Q: What does r2SCAN shifted to the HSE06 gap with spin–orbit coupling give for trigonal SnBiCsI<sub>6</sub> [P312]?
A: The computed onset above band gap is 0.14 eV, the onset of direct absorption at 10 per μm is 2.62 eV, the direct absorption at 589 nm is 3.3 per μm and the efficiency of an ideal solar cell 0.5 μm thick by direct absorption is 21.6 %.

Task: estimate the r²SCAN result for NaCaAlF6 [P21/c].
Answer: energy above hull 6 meV/atom, cohesive energy 5.16 eV/atom and density 2.98 g/cm³

Task: estimate the r2SCAN+rVV10 result for monoclinic C<sub>10</sub>H<sub>10</sub>Cl<sub>2</sub>N<sub>2</sub>S<sub>2</sub>Zn [C2/c].
Answer: nearest neighbours (N–H) 1.03 Å, nearest neighbours (H–C) 1.08 Å, nearest neighbours (N–C) 1.35 Å, nearest neighbours (C–S) 1.72 Å, nearest neighbours (H–Cl) 2.14 Å and nearest neighbours (Zn–Cl) 2.28 Å

Q: What does r²SCAN give for hexagonal Al<sub>3</sub>RhSc<sub>3</sub>Si<sub>2</sub> [P-62m]?
A: The electrons per atom (filled shells, Si 3p) is 3.2 and the band centre from the Fermi level (filled shells, Si 3p) is -3.39 eV.

Task: estimate the r2SCAN+rVV10 result for monoclinic Bi<sub>3</sub>PtBa<sub>3</sub> [C2/m].
Answer: resistivity times mean free path along worst axis 138 ×10⁻¹⁶ Ω m²

Q: What does r²SCAN give for α-V<sub>2</sub>Mg<sub>2</sub>O<sub>7</sub>?
A: The mean Bader charge (Mg) is 1.77 e, the mean Bader charge (V) is 2.28 e and the mean Bader charge (O) is -1.16 e.

Q: What does r²SCAN give for tetragonal Ga<sub>4</sub>Co<sub>3</sub>Mn [P4/mmm]?
A: The magnetic moment is 0.27 μB/atom.

Task: estimate the r²SCAN result for cubic Al<sub>5</sub>Bi<sub>3</sub>O<sub>12</sub> [Ia-3d].
Answer: bulk modulus 174 GPa

Q: What does r²SCAN give for orthorhombic Ga<sub>3</sub>RuMg<sub>2</sub> [Cmcm]?
A: The absorption of a small sphere in water (400 to 700 nm) is 11 μm²/μm³ and the absorption of a small sphere in water (700 to 1350 nm) is 6.1 μm²/μm³.

Task: estimate the r²SCAN result for monoclinic Ti<sub>2</sub>ZrSe<sub>4</sub> [C2/m].
Answer: states at the Fermi level per eV per atom of its element (Zr 4d) 0.73, states at the Fermi level per eV per atom of its element (Ti 3d) 0.79 and states at the Fermi level per eV per atom of its element (Se 4p) 0.056

Q: What does r2SCAN+rVV10 give for trigonal La<sub>3</sub>SeS<sub>2</sub> [P-3m1]?
A: The unscreened plasma energy of free electrons is 4.84 eV, the lowest plasmon is 11.67 eV, the plasmonic quality −ε1/ε2 at 633 nm is 1.3, the sunlight absorbed by an opaque piece is 39 %, the daylight through a 10 nm film is 77 % and the width of hyperbolic range is 0.00 eV.

Task: estimate the r²SCAN result for orthorhombic IrRhMo<sub>2</sub> [Pmm2].
Answer: unscreened plasma energy of free electrons 6.82 eV, least unscreened plasma energy over polarisations 6.49 eV, lowest plasmon 11.24 eV, sunlight absorbed by an opaque piece 36 %, daylight through a 10 nm film 11 % and width of hyperbolic range 0.00 eV

Task: estimate the r²SCAN result for Nb3Te2 [P21/m].
Answer: colour CIELAB (L*) 76, colour CIELAB (a*) 0.00, colour CIELAB (b*) 2 and colour CIELAB (C*) 2

Task: estimate the r²SCAN result for orthorhombic Ga<sub>3</sub>Zn<sub>3</sub>Hf<sub>2</sub> [Pmmm].
Answer: states at the Fermi level 0.22 per eV per atom

Q: What does HSE06 give for monoclinic In<sub>2</sub>PbI<sub>2</sub>Cl<sub>2</sub> [C2/m]?
A: The computed band gap is 1.88 eV.

Q: What does r²SCAN give for trigonal Zn<sub>2</sub>Ti<sub>8</sub>C<sub>3</sub>N<sub>3</sub> [P-3m1]?
A: The shear modulus is 126 GPa, the Young's modulus is 308 GPa, the Poisson ratio is 0.22, the density is 5.30 g/cm³, the hydrostatic bulk modulus is 184 GPa and the universal anisotropy index is 0.16.

Task: estimate the r²SCAN result for orthorhombic Sn<sub>5</sub>Y<sub>2</sub> [Pmmn].
Answer: mean Bader basin volume (Y) 17.2 Å³ and mean Bader basin volume (Sn) 30.3 Å³

Task: estimate the r²SCAN result for monoclinic PuRb<sub>3</sub>F<sub>6</sub> [P2<sub>1</sub>/c].
Answer: sizes of spin moments (with spin-orbit coupling, Pu) 4.21 μB and net spin moment (with spin-orbit coupling) 4.86 μB per formula unit

Q: What does r2SCAN+rVV10 give for monoclinic MnMgBi<sub>2</sub>Se<sub>4</sub>Br<sub>2</sub> [C2/m]?
A: The nearest neighbours (Mn–Se) is 2.61 Å, the nearest neighbours (Mg–Se) is 2.69 Å, the nearest neighbours (Mg–Br) is 2.71 Å and the nearest neighbours (Bi–Se) is 2.73 Å.

Q: What does r²SCAN give for monoclinic GaNi<sub>8</sub>Si<sub>2</sub> [C2/m] (remark: metallic, and in good metals electrons carry most of the heat)?
A: The bulk over shear modulus is 3.09, the longitudinal sound speed is 5.78 km/s, the transverse sound speed is 2.75 km/s, the mean sound speed is 3.09 km/s, the Debye temperature is 416 K and the minimum lattice thermal conductivity is 1.3 W/(m K).

Task: estimate the r²SCAN result for Sc2PtAl [Pmm2].
Answer: states at the Fermi level 0.36 per eV per atom

Q: What does r2SCAN+rVV10 give for C10H14N2NiO6 [P21]?
A: The volume is 9.6 Å³/atom.

Q: What does r²SCAN give for BaCrPuN4 [P-1]?
A: The volume is 16.2 Å³/atom.

Task: estimate the r2SCAN+rVV10 result for C12H13CuNO3 [P-1].
Answer: energy above hull 204 meV/atom, cohesive energy 4.89 eV/atom and density 1.67 g/cm³

Task: estimate the HSE06 result for ZnInSnCl5 [C2/c].
Answer: computed band gap 3.77 eV

Task: estimate the r²SCAN result for hexagonal PbHgYb [P6<sub>3</sub>/mmc].
Answer: volume 26.9 Å³/atom

Task: estimate the r²SCAN result for ScMg5Ga6 [Immm].
Answer: interband ε2 (0.5 eV) 115, interband ε2 (0.75 eV) 76, interband ε2 (1 eV) 56, interband ε2 (1.25 eV) 50, interband ε2 (1.5 eV) 36 and interband ε2 (2 eV) 20

Q: What does r²SCAN give for orthorhombic Ni<sub>4</sub>Zr<sub>2</sub>ScGe<sub>4</sub> [Immm]?
A: The plasma frequency is 2.29 eV, the rms Fermi velocity is 2.29 ×10⁵ m/s, the resistivity times mean free path is 26.6 ×10⁻¹⁶ Ω m², the lowest plasma frequency is 1.60 eV, the highest plasma frequency is 2.64 eV and the resistivity times mean free path along best axis is 19.2 ×10⁻¹⁶ Ω m².

Task: estimate the r²SCAN result for tetragonal Ni<sub>2</sub>YbB<sub>2</sub>C [I4/mmm].
Answer: width of hyperbolic range 0.00 eV and mean interband ε2 from 800 to 2500 nm 39

Q: What does r2SCAN+rVV10 give for orthorhombic ScAuSrTe<sub>3</sub> [Pnma]?
A: The electrons per atom (filled shells, Au 5d) is 9.8, the band centre from the valence band top (filled shells, Au 5d) is -4.73 eV, the electrons per atom (filled shells, Sc 3d) is 1.7, the band centre from the valence band top (filled shells, Sc 3d) is -2.68 eV, the electrons per atom (filled shells, Te 5s) is 1.8 and the band centre from the valence band top (filled shells, Te 5s) is -11.55 eV.

Q: What does r²SCAN give for Tl2EuP4O12 [I-4]?
A: The other spins edge below the valence band top is 4.69 eV and the other spins edge above the conduction band bottom is 0.05 eV.

Task: estimate the r2SCAN shifted to the HSE06 gap result for trigonal RhPmTeO<sub>6</sub> [P-31c].
Answer: refractive index at long wavelengths 2.06, electronic permittivity 4.23, refractive index at 589 nm 2.11, birefringence at long wavelengths 0.132, birefringence at 589 nm 0.151 and Abbe number 28